- cubic ordered Hf₀.₅Zr₀.₅Ni₂ in F4̄3m: DFT-r2SCAN plasma frequency 3.21 eV, rms Fermi velocity 2.60 ×10⁵ m/s, resistivity times mean free path 13.1 ×10⁻¹⁶ Ω m²
- hexagonal YPt₂In₃ in P6/mmm: DFT-r2SCAN mean Bader basin volume (Y) 18.1 Å³, mean Bader basin volume (Pt) 24.2 Å³, mean Bader basin volume (In) 20.3 Å³
- orthorhombic YMg₁₀Ag₂ in Fmmm: DFT-r2SCAN mean Bader charge (Y) 1.37 e, mean Bader charge (Mg) 0.86 e, mean Bader charge (Ag) -2.82 e
- ZrTaNb in I4mm: DFT-r2SCAN calculated band gap with spin-orbit coupling 0.00 eV
- tetragonal V₂AuGa in P4/nmm: DFT-r2SCAN absorption of a small sphere in water (400 to 700 nm) 9.3 μm²/μm³, absorption of a small sphere in water (700 to 1350 nm) 3.5 μm²/μm³
- orthorhombic Ca₅Mg₂In in Pbam: DFT-r2SCAN quadrupole coupling size (In) 127 MHz, highest NQR line (In) 21.1 MHz
- hexagonal EuHgSn in P6₃mc, 119Sn Mössbauer spectrum: DFT-r2SCAN isomer shift against CaSnO3 or SnO2 (Sn) 1.99 mm/s, quadrupole splitting (Sn) -0.06 mm/s, field gradient Vzz (Sn) 0.78 ×10²¹ V/m², field gradient's asymmetry (Sn) 0.00
- tetragonal SrLa₂Sn₂ in P4/mbm: DFT-r2SCAN calculated band gap 0.00 eV
- tetragonal MgPdAu₂ in P4/mmm: DFT-r2SCAN elastic constant (C11) 187 GPa, elastic constant (C12) 102 GPa, elastic constant (C13) 117 GPa, elastic constant (C33) 186 GPa, elastic constant (C44) 75.1 GPa, elastic constant (C66) 40.8 GPa
- tetragonal SrRuIrSi₂ in I4̄m2: DFT-r2SCAN bulk modulus 99 GPa
- rhombohedral Sc₂Zr₂Rh₃ in R3̄m: DFT-r2SCAN shear modulus 50.9 GPa, Young's modulus 135 GPa, Poisson ratio 0.32, density 7.18 g/cm³, hydrostatic bulk modulus 127 GPa, universal anisotropy index 1.0
- cubic MgRu₂Sb in Fm3̄m, 99Ru Mössbauer spectrum: DFT-r2SCAN isomer shift against Ru metal (Ru) -0.71 mm/s, quadrupole coupling (Ru) 0.00 mm/s
- triclinic CsEuTe₃O₈ in P1̄: DFT-r2SCAN other spins edge below the valence band top 0.17 eV, other spins edge above the conduction band bottom 3.51 eV
- orthorhombic ScZr₂FeCu₂Al₃ in Amm2: DFT-r2SCAN electrons per atom (filled shells, Cu 3d) 9.6, band centre from the Fermi level (filled shells, Cu 3d) -3.53 eV, electrons per atom (filled shells, Al 3p) 2.5, band centre from the Fermi level (filled shells, Al 3p) -2.89 eV
- tetragonal Ca₂Rh₅B₂Bi in P4/mbm: DFT-r2SCAN nearest neighbours (Rh–B) 2.20 Å, nearest neighbours (Ca–B) 2.82 Å, nearest neighbours (Rh–Bi) 2.85 Å
- orthorhombic Y₄Pd₃Sn in Pmm2: DFT-r2SCAN states at Fermi level with spin-orbit coupling 0.75 per eV per atom